At the r2SCAN level, BaPdSn2 (space group R-3m) shows a shear modulus of elasticity of 27.1 GPa, a modulus of elasticity in tension of 69.7 GPa, a Poisson ratio (ν) of 0.29, a ρ of 6.94 g/cm^3, a hydrostatic bulk modulus of 52.9 GPa and an AU of 2.0. At the r2SCAN level, TaMo7 (space group Immm) shows a shear modulus of elasticity of 121 GPa, a modulus of elasticity in tension of 314 GPa, a Poisson ratio (ν) of 0.30, a ρ of 11.1 g/cm^3, a hydrostatic bulk modulus of 265 GPa and an AU of 0.27. At the r2SCAN level, SrNb2S4 (space group Pbcm) shows a shear modulus of elasticity of 44.7 GPa, a modulus of elasticity in tension of 114 GPa, a Poisson ratio (ν) of 0.27, a ρ of 4.50 g/cm^3, a hydrostatic bulk modulus of 83.0 GPa and an AU of 0.59. At the r2SCAN level, CaY2Mg2 (space group Cmcm) shows a shear modulus of elasticity of 18.2 GPa, a modulus of elasticity in tension of 46.7 GPa, a Poisson ratio (ν) of 0.28, a ρ of 2.93 g/cm^3, a hydrostatic bulk modulus of 35.5 GPa and an AU of 4.0.